Within r²SCAN, Ca2AuIn3 in Pmm2 is found to have a field gradient Vzz (Au) of 38.7 ×10²¹ V/m², a field gradient's asymmetry (Au) of 0.09, a quadrupole coupling size (Au) of 511 MHz and a highest NQR line (Au) of 256 MHz.

tetragonal YCr2Si2 in I4/mmm, #139 was studied in r2SCAN + spin-orbit coupling, where its orbital moments (spins along c, Cr) equals -0.011 μB and its orbital moments (spins along a, Cr) equals -0.012 μB.

La3Al5O12 garnet was studied in r²SCAN, where its hole polaron mass equals 6.5 m_e.

a CaCd2Sb2(0001)/PZT 50/50 (110) [perovskite (100)] stack was studied in r2SCAN+rVV10 with HSE06 band edges (remark: this method missed its lab check), where its conduction offset (film less substrate) equals 0.01 eV.